cubic IrAl (Pm-3m), Nb-on-Ir substitution | optB86b-vdW on r²SCAN geometries | atomic magnetic moment of niobium 0 μ_B